First-principles data

Within HSE06+D3(BJ), interstitial H near the interface of amorphous Al2O3 on monolayer MoS2 (2.4 Å into the amorphous Al2O3 from interface 1, bonded to 1 O at charge +1, bonded to 1 H at charge -1) (remark: one site in one model; this method missed its lab check) is found to have an isotropic H-1 hyperfine coupling of the atom with the most spin (charge state 0) of 1422.8 MHz. The Zr_{Al}–Ca_{Al} center in alpha-Al2O3 (space group R-3c, #167) (lowest-energy structure taken separately for each charge) was studied in DD-r²SCAN (remark: the supercell may bias an open shell's anisotropy; not checked against measurements), where its lowest principal value of the elastic dipole (positive if it expands the crystal) (charge +1, Fermi level at the valence band top) equals 38.1 eV, its middle principal value of the elastic dipole (positive if it expands the crystal) (charge +1, Fermi level at the valence band top) equals 38.3 eV and its highest principal value of the elastic dipole (positive if it expands the crystal) (charge +1, Fermi level at the valence band top) equals 43.6 eV. Within harmonic transition-state theory on optB88-vdW//rev-vdW-DF2, the reaction CH3OH* → CH2OH* + H* on Mo(110) precovered with 3.6 PF3 per nm² (1.12 nm² cell) (remark: the same calculation in rev-vdW-DF2 missed its lab check on clean surfaces' barriers) is found to have a log10 of the forward rate constant in s⁻¹ (200 °C) of 4.9, a log10 of the forward rate constant in s⁻¹ (300 °C) of 6.2, a log10 of the forward rate constant in s⁻¹ (400 °C) of 7.1 and a log10 of the backward rate constant in s⁻¹ (300 °C, per site at unit coverages) of 2.7. A loss peak (mostly the O-H stretch of weakly hydrogen-bonded OH bonded to Ga) in the infrared difference spectrum (after less before, reacting groups only, field normal to the surface, 20 cm-1 line width) of the step O-GaMe2* + H2O → O-GaMe(OH)* + CH4 (earlier: GaMe3 binds at O-H and loses Me as CH4) on amorphous InGaZnO4 with 6.9 OH per nm² (1.2 nm² cell) was studied in r²SCAN+rVV10 (remark: such values missed their lab check in r2SCAN+rVV10; one small patch, and a learned potential made the glass; the product may have lower forms), where its harmonic wavenumber equals 3695 cm-1. Within ωB97M-V//ωB97X-D3(BJ), the bimolecular oxidative-addition reaction between MoI4(g) and N2H4(g) producing Mo(NH2)2I4(g) (remark: this method missed its lab check on activation energies; a lower saddle may exist) is found to have a transition-state enthalpy at 298 K (relative to the separated reactants, triplet path, step 2 of 2) of 78.2 kJ/mol. Within r²SCAN, a Ga atom (neighbours O at 1.89, 1.92, 1.93 and 2.17 Å; H at 1.59 Å; nearest metal Ga at 2.93 Å; 1.59 Å from the defect) at an O vacancy holding one H (charge -1; as H on metal; the missing O was bonded to 3 Ga; nearest metals Ga at 1.4 Å, Ga at 1.5 Å, Ga at 2.6 Å, Ga at 2.8 Å and Ga at 3.4 Å) in a-Ga2O3 (remark: not checked against measurements; a learned potential made the glass; the structure isn't a minimum in HSE06; metals trap two of the electrons; without the cell's charged background, about 0.2 eV higher per unit of positive charge; with the core hole its sign may differ) is found to have an initial-state Ga 1s binding-energy shift (relative to its element's mean in the defect-free film) of -0.01 eV and an initial-state Ga 1s binding-energy shift (relative to the same atom without the defect) of -0.53 eV. Within GGA-PBEsol, random substitution of nickel by ruthenium in Ni1 Si1 (space group Pnma, #62) (c = 3.1/100 per lattice site, or 6% relative to Ni sites only) is found to have a shortest distance from Ru to the nearest Ru of 2.80 Å, a shortest distance from Ru to the nearest Ni of 2.67 Å, a shortest distance from Ru to the nearest Si of 2.30 Å, a shortest distance from Ni to the nearest Ni of 2.59 Å, a shortest distance from Ni to the nearest Si of 2.20 Å and a shortest distance from Si to the nearest Si of 2.57 Å. Within r²SCAN molecular dynamics, one impact of a neutral 5 eV H atom on restructured bare β-Si3N4(0001) surface (at normal incidence, aim 0.1 Å from the highest Si, passing 0.10 Å from Si 0.6 Å beneath the top and 1.66 Å from N at the top, slab at T = 0 K, depths relative to the highest host atom (positive below, negative above)) (remark: one trajectory, not a mean) is found to have a kinetic energy of the projectile (at 12.2 fs) of 4.60 eV and a kinetic energy of the projectile (at 14.3 fs) of 4.54 eV. the gas-phase silylation Al(CH3)2Cl + Si2Cl6 → Al(SiCl3)(CH3)2 + SiCl4 was studied in ωB97M-V//ωB97X-D3(BJ) (remark: not checked against measurements), where its reaction enthalpy at 298 K equals 67.6 kJ/mol, its Gibbs energy of reaction at 100 °C and 1 bar equals 66.7 kJ/mol, its Gibbs energy of reaction at 200 °C and 1 bar equals 66.3 kJ/mol, its Gibbs energy of reaction at 300 °C and 1 bar equals 65.9 kJ/mol and its Gibbs energy of reaction at 400 °C and 1 bar equals 65.5 kJ/mol. Within LAK on r²SCAN geometries, an O atom (bonded to 2 Ga and 1 Zn at 1.82 to 2.00 Å) in gallium zinc oxide (amorphous, 1 Ga per 5 Zn) (quenched structure 7, no defects) (remark: such values missed their lab check; a learned potential made the glass) is found to have a quadrupole coupling C_Q of ¹⁷O of 4.44 MHz. Within r²SCAN+rVV10, the reaction O-V(NMe2)3* → O-V(NMe2)(NMeCH2)* + HNMe2 (hydrogen transfer between ligands; following O-H* + V(NMe2)4 → O-V(NMe2)3* + HNMe2; the grafted V is bonded to one O of the surface) on α-cristobalite SiO2(101) with 4.9 single Si-OH groups per nm² (surface supercell of 1.63 nm²) (remark: the reference surface isn't in its lowest form) is found to have a H-N distance at the transition state (a bond that the reaction forms) of 1.33 Å, a V-C distance at the transition state (a bond that the reaction forms) of 2.19 Å, a C-H distance at the transition state (a bond that the reaction breaks) of 1.44 Å, a V-N distance at the transition state (a bond that the reaction breaks) of 2.01 Å and a lower bound on the transition state's imaginary frequency of 1430 cm-1. Within HSE06-D3(BJ)//r²SCAN+rVV10, the ligand transfer F* + SnCl4 → Cl* + SnFCl3, which hands Cl to a top In atom (originally bonded to 3 O and 3 F) on fluorinated bixbyite In2O3(111) with 3.4 F/nm² (cell area 1.78 nm²) (remark: not checked against measurements; the reagent may bind far more strongly at the surface's O) is found to have an adsorption energy before reaction (negative if bound) of -2.07 eV. Within HISS, H_O in a-SnZnO (Sn:Zn = 1:2) (per-site values, averaged) (remark: a learned potential made the glass; not checked against measurements; some of its traps are shallow in r2SCAN, and may ionise in a larger cell) is found to have a transition level below conduction band (+1/-1) of -0.21 eV and a transition level below conduction band (+1/-1, after any downhill hop at each charge) of -0.29 eV. the reaction 3/2 [RhCl(CO)2]2(g) + 8 SiH2I2(g) → Rh3Si4(s) + 4 SiI4(g) + 6 CO(g) + 13/2 H2(g) + 3 HCl(g) was studied in RPBE//rev-vdW-DF2 (remark: this method missed its lab check, putting depositions too far uphill), where its electronic reaction energy equals 0.81 eV, its reaction free energy with each gas at 1 bar (200 °C) equals -4.98 eV, its reaction free energy with each gas at 1 bar (300 °C) equals -6.06 eV and its reaction free energy with each gas at 1 bar (400 °C) equals -7.14 eV. The reaction OH(surface) + HCl(g) → Cl(surface) + H2O(g) on m-ZrO2(001) with 7.5 bridging OH nm⁻², after Cl substitution of 5.6 OH nm⁻² (cell area 1.07 nm²) was studied in RPBE//r²SCAN+rVV10 (remark: not checked against measurements), where its mean reaction energy (from zero up to this coverage) equals 0.12 eV and its mean reaction energy (from 3.7 per nm² up to this coverage) equals 0.47 eV. Within r²SCAN+rVV10 on r²SCAN geometries, one impact of a neutral 50 eV Ar atom on Si(100)-(2×1), with one H on each dimer atom (incident at 55° from the normal, on a line that passes 1.07 Å from H 1.4 Å above the top and 1.85 Å from Si at the top, slab at 0 K) (remark: not checked against measurements; a longer run might end differently; one trajectory, not a mean) is found to have a lasting energy change (of the relaxed slab and whatever left it, at rest, over the untouched slab and the free projectile) of 10.18 eV. A Ge_{La} center in A-type La2O3 (total spin moment of 0 μB in the +1 charge state and 1 μB in the 0 charge state) was studied in HSE (remark: one charge is never the lowest (negative U)), where its mass-weighted displacement ΔQ between the charge states (+1/0) equals 3.86 amu^½ Å and its largest displacement of an atom between the charge states (+1/0) equals 0.24 Å. An O atom (bonded to 1 In and 2 Ga; 2.67 Å from the defect) at an O vacancy with one H 2.3 Å away (charge -1; as H on metal; the missing O was bonded to 1 In and 3 Ga; the metals nearest to the vacant site are Ga at 1.6 Å, Ga at 1.7 Å, Ga at 2.3 Å, In at 2.7 Å and Ga at 3.3 Å) in indium gallium oxide (amorphous, 1 In per 2 Ga) was studied in r²SCAN (remark: such values missed their lab check; a learned potential made the glass; metals trap two of the electrons, and in HSE06 such forms are almost never as stable as charge +1; the sign means little, as η is near 1), where its quadrupole coupling C_Q of ¹⁷O equals -4.85 MHz and its field-gradient asymmetry η equals 0.91. Within RPBE on r²SCAN geometries, a Mn_{i} center in Si2 Ti1 (space group Cmcm, #63) (remark: not checked against measurements) is found to have a solution energy (against bulk Mn) of 0.59 eV. Within LAK on r²SCAN geometries, an O atom (bonded to 3 Ga; 2.74 Å from the defect) at an O vacancy (charge +2; the missing O was bonded to 3 Ga; nearest metals Ga at 2.2 Å, Ga at 2.6 Å, Ga at 2.9 Å, Ga at 3.1 Å and Ga at 3.1 Å) in amorphous In-Ga oxide (In:Ga = 1:5) (remark: such values missed their lab check; a learned potential made the glass) is found to have a quadrupole coupling C_Q of ¹⁷O of 6.69 MHz. One impact of a neutral 25 eV Ar atom on GaN(0001) with three Cl for every four top Ga atoms (normal incidence, impact parameters 1.42 Å to Cl (1.8 Å above the surface) and 0.16 Å to Ga (0.1 Å below), slab at 0 K, depth measured from the topmost host atom, positive inward) was studied in r²SCAN molecular dynamics (remark: one trajectory, not a mean), where its kinetic energy of the slab (at 42.8 fs) equals 6.63 eV, its kinetic energy of the slab (at 49.3 fs) equals 9.13 eV, its kinetic energy of the slab (at 81.9 fs) equals 9.27 eV, its kinetic energy of the slab (at 118.4 fs) equals 7.17 eV, its kinetic energy of the slab (at 152.1 fs) equals 9.68 eV and its kinetic energy of the slab (at 185.8 fs) equals 11.04 eV. H3PO4-mediated Si–N bond scission by water at the Si(NH2)2-NH unit of the Si(NH2)2NH(SiH2NH)3 ring (silicon nitride cluster model, aqueous phase) (microsolvated by 3 extra waters, 1 mol/L etchant, associative route) was studied in ωB97M-V/C-PCM//B3LYP-D4 (remark: this method missed its lab check), where its Gibbs energy of the seventh transition state relative to the separated reactants (H transfer, 25 °C) equals 7.7 kJ/mol, its Gibbs energy of the seventh intermediate relative to the separated reactants (adduct, 25 °C) equals -8.3 kJ/mol, its Gibbs energy of the eighth transition state relative to the separated reactants (Si-N breaks, 25 °C) equals 0.5 kJ/mol and its Gibbs energy of the product complex relative to the separated reactants (25 °C) equals -68.6 kJ/mol. A Co_{Ti} center in anatase TiO2 (charge +1, spin 1, about Cs symmetry, nucleus: Ti with 6 O at 1.94 to 2.00 Å, 3.01 Å from the atom with the most spin) was studied in DD-PBE0 on HSE06 geometries (remark: not checked against measurements; a lower, rearranged state exists), where its quadrupole coupling eQVzz/h of ⁴⁷Ti equals 7.25 MHz. Within LAK on r²SCAN geometries, an O atom (bonded to 1 In and 3 Zn; 2.54 Å from the defect) at an O vacancy holding one H (charge +1; as H on metal; the missing O was bonded to 2 In and 2 Zn; nearest metals Zn at 1.8 Å, In at 2.0 Å, In at 2.5 Å, Zn at 2.7 Å and In at 3.5 Å) in In-Ga-Zn oxide (amorphous, 2:1:3 metal atomic ratio) (remark: such values missed their lab check; a learned potential made the glass) is found to have a quadrupole coupling C_Q of ¹⁷O of 1.41 MHz.